Computed values

When fourfold vacancy beside Sc in Y2O3 at Δμ(O) = −4 eV is calculated with VASP (PBEsol, Makov-Payne), the E_relax for the first trapped electron is 0.888 eV, the optical ionization energy of the first trapped electron is 2.68 eV and the E_b is 0.484 eV.
When HfO2 with a four-coordinated vacancy next to yttrium under Δμ(O) = −4.5 eV conditions is calculated with VASP (PBEsol, Makov-Payne), the E_relax for the first trapped electron is 1.04 eV and the optical ionization energy of the first trapped electron is 2.70 eV.